DFT results

The reaction Ge-H* + Ge2H6 → Ge-GeH2(GeH3)* + H2 on Si0.5Ge0.5(100)-(2×1), with one H on each dimer atom (1.22 nm² cell) was studied in r²SCAN+rVV10 (remark: this method missed its lab check on barriers; a lower path may exist; one random arrangement of the alloy), where its activation barrier from the adsorbed state equals 1.98 eV and its E_TS − E(separated reactants) equals 1.61 eV.
Within ωB97M-V//r²SCAN+rVV10, the reaction HfCp2Cl2 → HfC10H10Cl* + Cl* (HfCp2Cl2 = dichlorobis(cyclopentadienyl)hafnium) on a-Ta₂O₅ (4.7 OH/nm²) (simulation cell cross-section 1.27 nm²) (remark: r2SCAN+rVV10 missed its lab check on barriers; one patch of a glass that a learned potential made; the slab has a lower form) is found to have an activation barrier from the adsorbed state of 0.71 eV and an E_TS − E(separated reactants) of -0.89 eV.
The reaction OH* + EtSH → SEt* + H2O (surface group's replacement) on hydroxylated wurtzite ZnO(0001), with 5.6 bridging OH per nm² (1.08 nm² cell) was studied in rev-vdW-DF2//r²SCAN+rVV10 (remark: not checked against measurements; a higher saddle may lie on the way; the polar slab has an unscreened field; the product isn't quite the equation's; the saddle covers only a later part of the step), where its ΔE‡ (from the start of the path) equals 0.05 eV, its saddle-point energy relative to the separated reactants equals -1.61 eV, its reverse activation energy from the adsorbed products equals 0.01 eV and its effective energy barrier including the desorption step (largest climb from any state to any later state) equals 1.03 eV.
The reaction SiH2* → Si* + H2(g) (elimination from an adsorbed fragment; the group's H leaves with one of its own H atoms) bridging neighbouring atoms of two dimers in one row (Ge and Ge) on otherwise H-terminated Ge(001)-(2×1) (periodic surface cell, 2.56 nm²) was studied in RPBE//r²SCAN+rVV10 (remark: not checked against measurements), where its activation energy barrier (E_a) equals 1.86 eV and its reverse activation energy from the adsorbed products equals 0.86 eV.
The reaction Nb-O + H2O → Nb-OH + H-O of one molecule with one Nb-O bond in Nb₂O₅ in non-crystalline form (at a typical Nb–O–Nb linkage of 163°, breaking bond 2 Å, target Nb bonded to 6 O, leaving O to 2 Nb) was studied in rev-vdW-DF2 on r²SCAN+rVV10 geometries (remark: barely checked against measurements; a learned potential made the glass; other bonds change too; probably about 0.2 eV too low, to judge by coupled cluster on molecules; the search is unsure in glasses with a metal; includes the molecule's move from another atom, where it may react more easily; the attacked bond doesn't fully break), where its activation energy relative to the molecule's lowest-energy state next to the bond equals 1.28 eV.
The reaction Br* + H* → HBr(g) (recombinative desorption) at an atom of a step's edge and a top atom bonded to it (C-Br and Si-H) on otherwise hydrogen-covered (0001) face of 4H-SiC with bilayer steps (periodic surface cell, 2.62 nm²) was studied in HSE06-D3(BJ)//r²SCAN+rVV10 (remark: r2SCAN+rVV10 missed its lab check on barriers; a spin crossing wasn't calculated; a structure isn't fully relaxed; its electronic state is in doubt), where its activation energy barrier (E_a) equals 2.44 eV.
Within rev-vdW-DF2//r²SCAN+rVV10, the reaction HfI4 → HfI3* + I* on amorphous Si₃N₄ with 4.3 NH₂ and 4.3 NH per 100 Å² of surface (simulation cell cross-section 1.16 nm²) (remark: r2SCAN+rVV10 missed its lab check on barriers; includes a surface proton's move; its edge-sharing tetrahedra may be unusually reactive; one patch of a glass that a learned potential made; the saddle may be that of another motion; the slab has a lower form) is found to have an activation barrier from the adsorbed state of 1.66 eV.
Within ωB97M-V//r²SCAN+rVV10, the reaction Si-H* + SiHCl3 → Si-Cl* + SiH2Cl2 on H/Si(110) (1 H on each first-layer Si) (simulation cell cross-section 1.25 nm²) (remark: r2SCAN+rVV10 missed its lab check on barriers) is found to have an activation barrier from the adsorbed state of 2.10 eV and an E_TS − E(separated reactants) of 1.75 eV.
Within optB88-vdW//r²SCAN+rVV10, the reaction O-H* + Hf(MeCp)2Me(OMe) → O-Hf(MeCp)2Me* + MeOH (Hf(MeCp)2Me(OMe) = methoxo(methyl)bis(methylcyclopentadienyl)hafnium) on amorphous MoO₃ with an OH density of 4.1 nm⁻², as a model of native Mo oxide (simulation cell cross-section 1.46 nm²) (remark: r2SCAN+rVV10 missed its lab check on barriers; a lower, reacted state exists; an electron probably moves on adsorption; from a constrained structure, not a true saddle; one patch of a glass that a learned potential made) is found to have an activation barrier from the adsorbed state of 0.20 eV.
The reaction SiH4(g) → SiH3* + H* (dissociative adsorption) at the two atoms of one dimer (bare Si and bare Si) on clean Si(001)-(2×1) with one As substituted at the closest like top-layer site that is not bonded to the reaction site (periodic surface cell, 2.36 nm²) was studied in r²SCAN+rVV10 (remark: this method missed its lab check on barriers), where its activation energy from the adsorbed state equals 0.31 eV, its saddle-point energy relative to the separated reactants equals -0.13 eV, its activation energy of the reverse reaction equals 2.19 eV and its maximum uphill energy along the reaction pathway, from any state to any later one equals 0.31 eV.
The reaction MoCl4* → MoCl3* + Cl* (further dissociation; following MoCl5 → MoCl4* + Cl*; the grafted Mo is bonded to four W of the surface) on clean tungsten (110) surface (periodic surface cell, 1.13 nm²) was studied in rev-vdW-DF2//r²SCAN+rVV10 (remark: not checked against measurements), where its activation energy barrier (E_a) equals 0.07 eV.
The ligand transfer F* + SiHCl(CH3)2 → H* + SiFCl(CH3)2, which hands H to the added Al atom (originally bonded to 5 F) on AlF₃/α-AlF₃(01-12) with one AlF₃ unit added (1.92 nm^2 surface supercell) was studied in rev-vdW-DF2//r²SCAN+rVV10 (remark: r2SCAN+rVV10 missed its lab check on barriers; a lower path may exist; the barrier may be largely the molecule's release from another site), where its activation energy from the adsorbed state equals 1.86 eV, its transition-state energy vs. reactants at infinite separation equals 0.95 eV, its reverse activation energy from the adsorbed products equals 1.85 eV and its overall activation barrier including product desorption (maximum energy increase from any state to a subsequent one) equals 1.86 eV.
Within r²SCAN+rVV10, the reaction BuCCH → C6H9* + H* (by C-H scission; BuCCH = 1-hexyne) on Cu(111) (clean surface) (simulation cell cross-section 0.88 nm²) (remark: this method missed its lab check on barriers) is found to have an activation barrier from the adsorbed state of 1.60 eV and an E_TS − E(separated reactants) of -0.44 eV.
The etch step (*NH)(*O)2SiF + H2O(g) → (*NH)(*O)SiF(OH) + *OH (H2O breaking the Si-O back bond; NH in place of one of the site's O neighbours) on α-cristobalite SiO2(101) with 4.9 single silanols per nm² (1.63 nm² cell) was studied in RPBE//r²SCAN+rVV10 (remark: r2SCAN+rVV10 missed its lab check on barriers; a higher saddle may lie on the way), where its activation energy from the adsorbed state equals 1.89 eV, its relative TS energy (separated reactants = 0) equals 1.55 eV and its reverse barrier height equals 1.20 eV.
Within r²SCAN+rVV10, the etch step *Hf + *OH + HCl(g) + H2O(g) → *Hf-Cl + H2O(g) + H2O(g) (HCl turning OH into H2O, with H2O as the proton's relay) on hydroxylated (-111) surface of monoclinic HfO₂, with 2.3 terminal OH, 2.3 bridging OH and 2.3 H₂O per nm² (1.31 nm^2 surface supercell) (remark: not checked against measurements; no saddle was found; the barrier from the intact adsorbed state is unknown) is found to have a ΔE‡ relative to the initial state of 0.00 eV and an overall activation barrier including product desorption (maximum energy increase from any state to a subsequent one) of 1.63 eV.
Within rev-vdW-DF2//r²SCAN+rVV10, the etch step *ZrF5 + *O + HF(g) + H2O(g) → *ZrF5-F + *O-H + H2O(g) (HF splitting its H-F bond over ZrF5 and O, with H2O as the proton's relay) on fluorinated (-111)-oriented slab of monoclinic ZrO₂ with 18.0 × 10¹⁴ fluorine atoms per cm² (1.33 nm^2 surface supercell) (remark: not checked against measurements; a barrierless path may exist; a higher saddle may lie on the way; other bonds change too; the saddle covers only a later part of the step; the saddle may be that of another motion; the surface is metastable, as it has a lower form) is found to have a ΔE‡ relative to the initial state of 1.20 eV, a transition-state energy vs. reactants at infinite separation of -0.50 eV and an overall activation barrier including product desorption (maximum energy increase from any state to a subsequent one) of 1.92 eV.
Within rev-vdW-DF2//r²SCAN+rVV10, the reaction Hf(NMe2)4 → C8H23HfN4* + H* (by C-H scission, on the surface's metal atoms; Hf(NMe2)4 = tetrakis(dimethylamido)hafnium) at a full inhibitor layer of butanethiol (bound by BuSH → C4H9S* + ½ H2; 5.6 per nm²) on clean TiN(100) surface (simulation cell cross-section 1.78 nm²) (remark: not checked against measurements; from a constrained structure, not a true saddle; its electronic state is in doubt; the inhibitors move aside, over an unknown barrier; the reference layer relaxed to a lower form) is found to have an activation barrier from the adsorbed state of 5.77 eV.
The reaction WF6 → WF5* + F* (dissociative adsorption) on bare Ru(0001) (1.01 nm² cell) was studied in rev-vdW-DF2//r²SCAN+rVV10 (remark: r2SCAN+rVV10 missed its lab check on barriers; a higher saddle may lie on the way; the saddle covers only a later part of the step), where its activation energy from the adsorbed state equals 0.08 eV, its saddle-point energy relative to the separated reactants equals -0.54 eV and its activation energy of the reverse reaction equals 0.23 eV.
The reaction AsH3 → AsH2* + H* (with the H going to the surface's O) on a-Al₂O₃ (7.2 OH/nm²) (simulation cell cross-section 1.11 nm²) was studied in optB88-vdW//r²SCAN+rVV10 (remark: r2SCAN+rVV10 missed its lab check on barriers; a lower path may exist; one patch of a glass that a learned potential made; the slab has a lower form), where its activation barrier from the adsorbed state equals 1.33 eV and its E_TS − E(separated reactants) equals 0.91 eV.
Within optB88-vdW//r²SCAN+rVV10, the reaction Hf(OtBu)4 → C16H35HfO4* + H* (by C-H scission; Hf(OtBu)4 = tetrakis(tert-butoxo)hafnium) on clean (001) surface of C54-type TiSi₂ (simulation cell cross-section 1.57 nm²) (remark: r2SCAN+rVV10 missed its lab check on barriers; the slab has a lower form) is found to have an activation barrier from the adsorbed state of 0.91 eV and an E_TS − E(separated reactants) of -2.63 eV.
The etch step CH2F2(g) → CH2F (on 1 Mg and 1 O) + F (on 1 Mg) (CH2F2 breaking its C-F bond) on pristine MgO(100) (supercell cross-section 1.41 nm²) was studied in r²SCAN+rVV10 (remark: not checked against measurements), where its activation energy from the adsorbed state equals 2.29 eV, its relative TS energy (separated reactants = 0) equals 1.85 eV, its reverse barrier height equals 2.51 eV and its largest energy rise from any state to a later one on the reaction profile (overall barrier) equals 2.29 eV.
The reaction Si(nPr)(OMe)3 → Si(nPr)(OMe)2* + OMe* (Si(nPr)(OMe)3 = trimethoxy(propyl)silane) on a-TiO₂ (4.1 OH/nm²) (simulation cell cross-section 1.46 nm²) was studied in r²SCAN+rVV10 (remark: this method missed its lab check on barriers; one patch of a glass that a learned potential made), where its activation barrier from the adsorbed state equals 0.20 eV and its E_TS − E(separated reactants) equals -1.20 eV.
Within PBE0-D3(BJ) on r²SCAN+rVV10 geometries, the reaction Si-O + NH3 → Si-NH2 + H-O of one molecule with one Si-O bond in Al₂SiO₅ in non-crystalline form (at one typical 1.66 Å bond of the attacked SiO4 unit, leaving O shared by 1 Si and 2 Al, its other bonds at 106° and 116° to this one) (remark: barely checked against measurements; a learned potential made the glass; other bonds change too; probably about 0.2 eV too low, to judge by coupled cluster on molecules; the search is unsure in glasses with a metal; includes the molecule's move from another atom, where it may react more easily; the attacked bond doesn't fully break) is found to have an activation energy relative to the molecule's lowest-energy state next to the bond of 2.66 eV.
Within HSE06-D3(BJ)//r²SCAN+rVV10, the reaction O-H* + ZnMe2 → O-ZnMe* + CH4 (first ligand exchange) on hydroxylated β-Ga₂O₃ substrate, (010) face, OH site density 5.8 nm^-2 (terminal) and 5.8 nm^-2 (bridging) (periodic surface cell, 1.37 nm²) (remark: r2SCAN+rVV10 missed its lab check on barriers) is found to have an activation energy from the adsorbed state of 0.38 eV, a saddle-point energy relative to the separated reactants of -0.36 eV, a reverse activation energy from the adsorbed products of 1.74 eV and an effective energy barrier including the desorption step (largest climb from any state to any later state) of 0.38 eV.
The reaction NH2* → NH* + H* (decomposition of an adsorbed fragment; the group's H moves to a surface N atom that is three or more bonds from its site, and its N atom bonds to a surface Ga atom that is two bonds from its site) at two bonded surface atoms (Ga-NH2 and N-H) on GaN (10-10) surface, otherwise clean (periodic surface cell, 1.32 nm²) was studied in r²SCAN+rVV10 (remark: this method missed its lab check on barriers), where its activation energy referenced to an intermediate equals 1.52 eV and its activation energy of the reverse reaction equals 1.13 eV.
The etch step *NH2 + *NH → *N + NH3(g) (NH3 forming from NH2 and a neighbouring NH; once the site has reacted with 3 HF) on bare AlN(10-10) (0.93 nm² cell) was studied in HSE06-D3(BJ)//r²SCAN+rVV10 (remark: not checked against measurements; the initial surface may have a lower form), where its forward activation energy equals 3.22 eV and its reverse activation energy from the adsorbed products equals 0.36 eV.